Calculated properties

With HSE06, we obtain for a vacant C site near the interface of SiO2 on 4H-SiC(11-20) (4H-SiC region, 5.3 Å from interface no. 1, 4 Si in the site's first coordination shell) (remark: one site in one model; this method missed its lab check) an effective correlation energy U (charge +1) of 0.07 eV, an effective correlation energy U (charge 0) of 1.23 eV and an effective correlation energy U (charge -1) of -0.05 eV.